Calculated properties

With PBE, we obtain for trigonal yttrium scandium gallium nitride YScGaN₃ in P3m1, #156 an average volume per atom of 12.0 Å3/atom.
Calculations on tetragonal lead antimonide PbSb in P4/mmm, #123 with PBEsol (remark: doubtful) yield a D(E) averaged from about 0.2 eV below to about 0.2 eV above EF of 0.617 states/eV per atom and a Fermi-surface average of vF of 11.26 10⁵ m/s.
Calculations on tetragonal lead strontium zirconium oxide PbSrZr₂O₆ in P4mm, #99 with PBE yield a formation energy of -2.85 eV per atom.
Calculations on trigonal Sn₂Ge₅Si in P3m1, #156 (uniaxially strained by +2.25% along [0001]) with GFN1-xTB (tight binding) yield an E_strain of 4.087 meV/atom and an applied uniaxial stress (σ > 0 for tension) of 2.151 GPa.
Calculations on hexagonal indium aluminum carbide InAl₃C₃ in P6̄m2, #187 with PBE+D3+SOC yield a D(E) averaged from about 0.2 eV below to about 0.2 eV above EF of 0.254 states/eV per atom.
With revPBE, we obtain for CuCdO2 in P4/nmm a D(E) averaged from about 0.4 eV below to about 0.4 eV above EF of 0.420 states/eV per atom.
With WC, we obtain for rhombohedral Pb₈S₆SeTe in R3̄m, #166 (uniaxially strained by -1% along [0001]) an electron band mass of 0.13 m_0.
Calculations on MgSiAs2 in R-3m with PBE yield a minimum optical phonon frequency ω_min at the Γ point (imaginary modes negative) of 120.5 cm-1.
When Co (P63/mmc) is measured, the ordered moment is 1.72 μB (for Co, 0 K, neutron diffraction). With PBE, we obtain for orthorhombic cobalt (Co) in Cmcm, #63 a D(E) averaged from about 0.2 eV below to about 0.2 eV above EF of 1.060 states/eV per atom, a Fermi-surface average of vF of 3.046 10⁵ m/s, a spin polarization near EF of -63.11 % and a largest on-site spin moment of 1.675 Bohr magnetons.
With PBE+D3(BJ), we obtain for tetragonal cesium rubidium tin bromide CsRbSn₂Br₆ in P4/mmm, #123 an electron band mass of 0.14 m_0.
With LDA, we obtain for hexagonal SiSn in P6₃mc, #186 a calculated lowest direct band-gap energy E_dir of 0.312 eV.
Calculations on trigonal PbMgSeTe in P3m1, #156 (at 1.5 gigapascals) with WC yield an electron band mass of 0.39 m_0.